DFT results

YNiSi (I4₁md, No. 109); r²SCAN; shear modulus: 54 GPa; E-modulus: 141 GPa
Bi2O2(TeO3) (Aem2); r2SCAN+rVV10; shear modulus: 31 GPa; E-modulus: 77 GPa
In₄Sb₃Te (P3m1, No. 156); r2SCAN+rVV10; shear modulus: 19 GPa; E-modulus: 50 GPa
Ta₄C₂As (P6₃/mmc, No. 194); PBEsol; shear modulus: 147 GPa; E-modulus: 369 GPa
BaVO2(SeO3)F (Pbca); r²SCAN; shear modulus: 24 GPa; E-modulus: 61 GPa
Zr₅ZnSn₃ (Cmcm, No. 63); r²SCAN; shear modulus: 49 GPa; E-modulus: 128 GPa
PaCN (C2/m); r²SCAN; shear modulus: 85 GPa; E-modulus: 220 GPa
Na₂Ni₃O₇ (P1̄, No. 2); r2SCAN+U; shear modulus: 38 GPa; E-modulus: 101 GPa
Sc3W2Si4 (Pnma); r²SCAN; shear modulus: 102 GPa; E-modulus: 251 GPa
V₃Ni₁₀Al (C2/m, No. 12); r²SCAN; shear modulus: 94 GPa; E-modulus: 247 GPa
Mn10B4AsP (I422); r²SCAN; shear modulus: 126 GPa; E-modulus: 300 GPa
Ba₂XeO₆ (P3̄m1, No. 164); r2SCAN+rVV10; shear modulus: 38 GPa; E-modulus: 99 GPa
PbHfO₄ (Cmmm, No. 65); r²SCAN; shear modulus: 79 GPa; E-modulus: 206 GPa
Ra₃SiO (Pnma, No. 62); r2SCAN+rVV10; shear modulus: 20 GPa; E-modulus: 51 GPa
ScPtGe (Pnma, No. 62); r²SCAN; shear modulus: 53 GPa; E-modulus: 142 GPa
Tl₂WO₆ (P321, No. 150); r2SCAN+rVV10; shear modulus: 29 GPa; E-modulus: 80 GPa
MgSnN2 (P-4m2); r2SCAN+rVV10; shear modulus: 66 GPa; E-modulus: 171 GPa
Sr₆CaAl₄O₁₂Te (P4/mmm, No. 123); r²SCAN; shear modulus: 72 GPa; E-modulus: 180 GPa
Mg₄Ti₃O₁₀ (C2, No. 5); r²SCAN; shear modulus: 67 GPa; E-modulus: 176 GPa
NiCoSn2O6 (R-3); r2SCAN+U; shear modulus: 74 GPa; E-modulus: 195 GPa
Zn₃V₂O₈ (P2₁/c, No. 14); r²SCAN; shear modulus: 27 GPa; E-modulus: 70 GPa
Li₂VS₂ (P3̄m1, No. 164); r²SCAN; shear modulus: 43 GPa; E-modulus: 105 GPa
Na₅Ta₁₂N₂₀ (C2/m, No. 12); r²SCAN; shear modulus: 113 GPa; E-modulus: 279 GPa
HfZr₃N₄ (Pm3̄m, No. 221); PBEsol; shear modulus: 164 GPa; E-modulus: 410 GPa